DFT results

Calculations on Tl2ZrB2O6 (space group R-3m, #166) with r2SCAN (remark: or more) yield an effective hole mass mh* along the direction of largest mass of 50 m₀.
Calculations on Hg2Sm (space group P6/mmm, #191) with r2SCAN yield a mean atomic volume of 25 Å³/atom.
With HSE06, we obtain for RbAu2NbS4 (space group I222) a calculated smallest direct gap of 1.50 eV.
With r2SCAN, we obtain for VNbK2O6 (space group Cm, #8) a magnetization M of 0.0 μ_B/atom.
With PBEsol, at 300 K with vibrations, we obtain for HfLa3Sb5 (space group P63/mcm, #193) a PBEsol volume at 300 K including vibrational effects of 27.64 Å³/atom.
With r2SCAN+D4, we obtain for BiCl2 (bismuth dichloride) (space group Ccce, #68) a ΔHf of -1.0 eV/atom.
With r2SCAN, we obtain for Y2MgAgPb2 (space group Immm) (no spin) a ΔHf of -0.5 eV/atom.
With a fit to the RPA's screening (on r2SCAN's bands), we obtain for Cs2LiAlAs2 (space group Ibam) an inverse screening length of 1.15 Å⁻¹.
With r2SCAN, we obtain for Mo3TaTiS10 (space group Cm, #8) a magnetization M of 0.0 μ_B/atom.
With r2SCAN, we obtain for K2NaBP2 (space group Ibam) an εs of 11.
Calculations on OsBaNaH7 (space group C2221, #20) with r2SCAN yield a mean atomic volume of 13 Å³/atom.
Calculations on HgTaS2 (space group Pbcm) (wavelength: 835, thickness: 10) with r2SCAN, for the best-conducting or the mean polarisation yield an Epl of the lowest plasmon mode (best-conducting or average polarization) of 2.07 eV.
Calculations on Os7Tc2C (space group P63/mmc, #194) with r2SCAN yield a mean atomic volume of 13 Å³/atom.
With r2SCAN+rVV10, we obtain for InSb2S4I (space group C2/m, #12) an effective mass of electrons of 0.43 m₀.
Calculations on ZnMg2P2 (space group P3m1, #156) with a calculation of effective masses (r2SCAN on HSE06's structure, without spin-orbit coupling) yield an energy separation between the VBM and the opposite-spin valence band edge of 0.00 eV and an average effective mass of the heavier carrier (r2SCAN) of 0.45 m₀.
Calculations on HoOI (space group P4/nmm, #129) with HSE06 (remark: 4f levels left out) yield a calculated smallest direct gap of 4.69 eV.
With r2SCAN+rVV10, we obtain for Mo3Cs2P3 (space group P-6m2, #187) a magnetization M of 0.0 μ_B/atom.
With r2SCAN+rVV10, we obtain for Cd2SrSbAs (space group P21/m, #11) an effective hole mass mh* along the direction of largest mass of 0.99 m₀, an energy separation between the highest and second-highest valence bands at the VBM k-point of 0.18 eV, a minimum interband spacing to the next-higher band over near-edge electron states of 0.18 eV, a minimum energy spacing between the highest and second-highest valence bands near the band edge of 0.12 eV, an average effective mass of the heavier carrier of 0.21 m₀ and a contrast in directionality between electrons and holes of 9.9.
With r2SCAN+rVV10, we obtain for Ga2Hg3Te5Br2 (space group C2, #5) a mean atomic volume of 34 Å³/atom.
With r2SCAN, we obtain for K2TlCl3 (space group C2/m) an electronic part of the relative permittivity (εel) of 3.25.
With PBEsol, we obtain for TlHgPd3Se2 (space group R-3m, #166) a PBEsol (∂P/∂T)_V at 300 K of 3.74 MPa/K.
Calculations on NaNbO3 (sodium niobate) (space group R3c, #161) with r2SCAN yield a high-frequency dielectric constant ε∞ (r2SCAN) of 4.83.
With HSE06, we obtain for LiGaH4 (space group I-4) a calculated energy band gap of 6.0 eV.
With a calculation of effective masses (r2SCAN on HSE06's structure, without spin-orbit coupling), we obtain for BiNbO4 (space group P2/c) an effective hole mass mh* along the direction of smallest mass of 0.458 m₀, an effective hole mass mh* along the direction of largest mass of 2.295 m₀ and an energy separation between the highest and second-highest valence bands at the VBM k-point of 0.93 eV.
With r2SCAN, we obtain for AcB3S6 (space group R3, #146) a mean atomic volume of 17 Å³/atom.
Calculations on NaAlF4 (space group C2) with PBEsol yield a ΔHf of -3.3 eV/atom.
With r2SCAN+rVV10, we obtain for Mo2O6·H2O (space group Cmc21, #36) a magnetization M of 0.0 μ_B/atom.
With r2SCAN+rVV10, we obtain for MgRa2Cl6 (space group I4/m, #87) a ΔHf of -2.7 eV/atom.
Calculations on Tc2SrSi2 (space group I4/mmm, #139) with r2SCAN yield a ΔHf of -0.4 eV/atom.
Calculations on Ga2TlS2 (space group P-6m2, #187) with r2SCAN+rVV10 yield a width of the photon-energy range with indefinite permittivity of 0.00 eV, a C* value in CIELAB colour space of 15, a color coordinate L* of 54, an a* (+ red, − green) of -1, a b* color value (+ yellow, − blue) of 15 and a minimum principal-axis plasma energy ħω_p,min of 2.29 eV.
Calculations on Ga2MgGe2O8 (space group P21/c, #14) with DD-r2SCANH with spin-orbit coupling yield a calculated energy band gap of 6.8 eV.
Calculations on RhS2 (rhodium disulfide) (space group Pa-3, #205) with PBEsol yield an Allen–Dynes logarithmic average frequency of 17.8 meV, a λL (clean limit) of 74 nm, a coherence length ξ of the defect-free superconductor of 8 nm, a superconducting gap anisotropy on the Fermi surface of 58 % and a twice the first moment of the Eliashberg function α²F(ω) of 676 meV².